Computed values

harmonic transition-state theory on optB88-vdW//rev-vdW-DF2 gives the reaction Ir(MeCp)(cod)* → Ir(cod)* + (MeCp)* on Ir(111) precovered with 1.2 (MeCp) per nm² (1.61 nm² cell, cod: 1,5-cyclooctadiene) (remark: the same calculation in rev-vdW-DF2 missed its lab check on clean surfaces' barriers; the path may rise further; only an estimate, as no saddle converged; may be too fast, as any rise to the separated fragments isn't counted) a log10 of the forward rate constant in s⁻¹ (200 °C) of -1.6, a log10 of the forward rate constant in s⁻¹ (300 °C) of 0.9 and a log10 of the forward rate constant in s⁻¹ (400 °C) of 2.6.
harmonic transition-state theory on optB88-vdW//rev-vdW-DF2 gives the reaction MoH2(cyclo[C(CH2CH2)CHCHCHCH])(EtCp)* → MoH2(EtCp)* + cyclo[C(CH2CH2)CHCHCHCH]* on Mo(110) (remark: the same calculation in rev-vdW-DF2 missed its lab check on barriers; an adsorbate's ring lies on the surface, and has nearly left its metal) a log10 of the forward rate constant in s⁻¹ (200 °C) of 10.3, a log10 of the forward rate constant in s⁻¹ (300 °C) of 10.8 and a log10 of the forward rate constant in s⁻¹ (400 °C) of 11.1.
harmonic transition-state theory on rev-vdW-DF2 gives Rh(hfac)(CO)2* → Rh(CF3C(O)CC(CF3)O)(CO)2* + H* on Rh(211) with 5.6 O atoms nm⁻² preadsorbed (1.78 nm² cell, hfac: hexafluoroacetylacetonate) (remark: this method missed its lab check on clean surfaces' barriers; may be too fast, as any rise to the separated fragments isn't counted) a log10 of the forward rate constant in s⁻¹ (200 °C) of -0.5, a log10 of the forward rate constant in s⁻¹ (300 °C) of 1.9, a log10 of the forward rate constant in s⁻¹ (400 °C) of 3.6 and a log10 of the reaction probability per collision from the gas (300 °C, if the layer doesn't block it) of 0.0.
harmonic transition-state theory on rev-vdW-DF2 gives the reaction Ru(CH2CHCHCH2)(PhEt)* → Ru(CH2CHCHCH2)* + PhEt* on Ru(10-15) precovered with 1.2 PhEt per nm² (1.69 nm² cell, PhEt: ethylbenzene) (remark: this method missed its lab check on clean surfaces' barriers; an adsorbate's ring lies on the surface, and has nearly left its metal; the barrier may be too high, as the path starts above the reactants' lowest state; the saddle has no imaginary mode on a rigid slab; may be too fast, as any rise to the separated fragments isn't counted) a log10 of the forward rate constant in s⁻¹ (200 °C) of 1.8, a log10 of the forward rate constant in s⁻¹ (300 °C) of 3.7 and a log10 of the forward rate constant in s⁻¹ (400 °C) of 5.0.